Computed values

DFT (r2SCAN) predicts that HoFeC2 (holmium iron carbide) (Amm2) has an energy of formation of -0.30 eV/atom.